Computed values

Within HSE06+BSE, ordered Cd0.75Mg0.25S0.75Se0.25 [Amm2, No. 38] is found to have a median energy of optical excitations of 5.383 eV.
AlSCl [R3m, No. 160] (+1.6% uniaxial strain parallel to [11-20]) was studied in r2SCAN+D3(BJ), where its median energy of optical excitations equals 8.514 eV, its strain-induced change in total energy equals 1.432 meV per atom and its uniaxial stress (tension positive) equals 1.317 GPa.
Cu2InBSe4 [Fmm2, No. 42] was studied in r2SCAN, where its median energy of optical excitations equals 3.949 eV and its energy per atom referenced to the I-4 atomic arrangement equals -3.848 meV per atom.
Fr3RbBrCl3 [Amm2, No. 38] was studied in r2SCAN, where its median energy of optical excitations equals 10.86 eV.
MgGeIn2O5 [P3m1] was studied in r2SCAN+rVV10, where its median energy of optical excitations equals 6.115 eV.
Mg2InSbO6 [R3, No. 146] (+2% uniaxial strain parallel to [0001]) was studied in r2SCAN, where its median energy of optical excitations equals 9.733 eV, its strain-induced change in total energy equals 2.923 meV per atom and its uniaxial stress (tension positive) equals 4.478 GPa.
Within PBEsol, NaBrF2 [R-3m, No. 166] (-3.6% biaxial strain in (0001), no Poisson relaxation) is found to have a median energy of optical excitations of 7.868 eV, a strain-induced change in total energy of 10.42 meV per atom and an average in-plane normal stress (+ tensile, − compressive) of -2.337 GPa.
Within PBEsol, ordered CaSn0.5Ge0.5O3 [I4/m, No. 87] is found to have a median energy of optical excitations of 8.392 eV.